DFT (PBEsol) run on ordered InP0.25As0.75 (space group #31), (100) face, 4.3 Å slab finished: γ_surf = 0.5 J/m^2
r2SCAN meta-GGA run on BaAl4O7 (space group #15), neutral vacancy on the oxygen sublattice (V_O) (site 3 of 4), 48-atom simulation cell, with respect to the elemental phases finished: E_f = 6.4 eV
HSE06 hybrid DFT run on Y5Bi4Se (space group I4/m), (110) surface, 20.6 Å film finished: WF = 3.6 eV
HISS run on HfZrMo, (100) film, about 8 Å thick, with Nb for the outermost Zr finished: calculated E_gap = 0.0 eV
PBEsol+D3(BJ) run on Ca2MgSe3 (space group #71), (100) face, 6.1 Å slab finished: electron affinity (EA) = 3.7 eV
DFT-LDA run on CoSe2 (space group P-3m1), sheet, 1 layer finished: WF = 5.5 eV
DFT (PBEsol) run on Sc2Mn2Ga2C (space group #12), (010) face, 8.2 Å slab finished: γ_surf = 2.1 J/m^2
BLYP run on ScAg8Zn4 (space group #12), neutral zinc on the silver site (Zn_Ag) (14-fold site), simulation box of 26 atoms finished: DOS within ~0.4 eV of EF = 0.454 states/eV per atom
HSE06 hybrid DFT run on ordered Hf2Ni2AlSb0.5As0.5 (space group #82) finished: θD from elastic constants = 384.4 K
MVS run on IrBiS (space group #29), (100) face, 6.1 Å slab finished: calculated E_gap = 0.6 eV
SOGGA11 run on TaW7 (space group #115), neutral vacancy on the tungsten sublattice (V_W) (site 1 of 3), 32-atom cell, W-rich growth conditions (remark: doubtful: it includes the strain energy of another functional's geometry) finished: E_f = 3.3 eV
TASK run on Rb2CdSnCl6 (space group #148), (10-10) face, 8.7 Å slab finished: IP = 6.6 eV
rVV10 run on NbS2 (space group P-6m2) finished: mean atomic volume = 20 Å3/atom
r2SCAN meta-GGA run on Pt2NiPdAu2Ga2 (space group #99) finished: unit-cell edge length a = 2.892 Å, unit-cell edge length c = 7.092 Å, mass per unit volume = 15.24 g/cm^3, average nearest-neighbor distance = 2.614 Å, average bond length from Pd to its 13 closest atoms = 2.770 Å, average bond length from Ni to its 13 closest atoms = 2.766 Å
DFT-LDA run on SrCaSi4 (space group I-4m2), (100) surface, 4.3 Å film (remark: doubtful: it includes the strain energy of another functional's geometry) finished: γ_surf = 1.1 J/m^2
DFT-LDA run on Sr2CoO2Br2 (space group #139), nitrogen substituting for oxygen (N_O), 1 of 10 replaced finished: DOS within ~0.4 eV of EF = 0.566 states/eV per atom, spin polarization ratio near the Fermi energy = -76.72 %, total magnetic moment per cell = 12.04 Bohr magnetons, largest local magnetic moment (spin contribution) = 2.017 Bohr magnetons